{"formula": "α-cristobalite SiO2 (101) with silanol number α_OH = 4.9 nm⁻² (single silanols)", "case": "C atom (in C7H20HfN3; bonded to 3 H and C; one of 2 alike) of the adsorbed product of the step O-Hf(NEtMe)3* + MeNH2 → O-Hf(NHMe)(NEtMe)2* + HNEtMe (earlier: Hf(NEtMe)4 binds at O-H and loses NEtMe as HNEtMe), coverage 0.61 × 10¹⁴ cm⁻²", "xc": "HSE06 ΔSCF on r2SCAN+rVV10 geometries", "remark": "its lab check passed, but had no case like this; the product may have lower forms", "C 1s XPS peak position on a binding-energy scale zeroed at the adsorbate-free surface's vacuum level and calibrated with one measured line [eV]": 289.76}
{"formula": "clean Ru(0001)", "case": "C atom (bonded to 3 H and Si; one of 2 alike) of intact adsorbed SiMe2(NMe2)2, coverage 0.99 × 10¹⁴ cm⁻²", "xc": "PBEsol ΔSCF on r2SCAN+rVV10 geometries", "remark": "its lab check passed, but had no case like this; the hole is probably overscreened in this small cell", "C 1s binding energy (referenced to the Fermi level, calibrated to one measured line) [eV]": 284.42}